Task: estimate the PBEsol on HSE06 geometries result for Si substituting for Al complexed with a vacant N site in aluminum nitride (charge +1, spin 1/2, about Cs symmetry, nucleus: Al with 4 N at 1.87 to 1.92 Å, 3.09 Å from the atom with the most spin, mean of 2 alike) (remark: the isotropic part lacks core polarization).
Answer: isotropic ²⁷Al hyperfine coupling a 13.3 MHz and axial ²⁷Al hyperfine coupling b (A∥ = a + 2b) 1.11 MHz